First-principles data

Crystal & Space group & Case & Theory & Remark & Result \\
\hline
Y2Sc2AlN5 & Immm & - & LDA & doubtful: it includes the strain energy of another functional's geometry & formation energy -1.95 eV per atom \\
Ca2PdNiZn & Imm2 & pressurized to 5 GPa & r2SCAN-L & - & density of states within about 0.2 eV of the Fermi level 0.456 states/eV per atom \\
hexagonal Fe3Sn & - & +1% strain along the [1-100] axis, no transverse cell relaxation & r2SCAN & without LO-TO splitting & highest zone-center phonon frequency 264 cm⁻¹ \\
Sc3MgIn2 & P4/mmm & - & PET-OMat-S (machine-learned potential) & - & lowest optical phonon at the zone centre (negative if imaginary) 77.72 cm⁻¹ \\
TaRh2Al & Fm-3m & - & BLYP & - & volume 15.8 Å³ per atom \\
Al5AsSb4 & R3m & - & HSEsol+SOC & - & theoretical band gap 0.80 eV \\
BaZnSi & P63/mmc & - & r2SCAN & - & density of states within about 0.2 eV of the Fermi level 0.230 states/eV per atom; Drude plasma energy (mean over directions) 2.067 eV; Drude plasma energy (in the basal plane) 2.370 eV; Drude plasma energy (along c) 1.262 eV; resistivity times mean free path, ρλ (mean over directions) 57.00 10⁻¹⁶ Ω m²; resistivity times mean free path, ρλ (in the basal plane) 45.53 10⁻¹⁶ Ω m² \\
RaSnF6 & R-3 & pressurized to 12 GPa & vdW-DF-cx & - & theoretical smallest direct gap 5.288 eV \\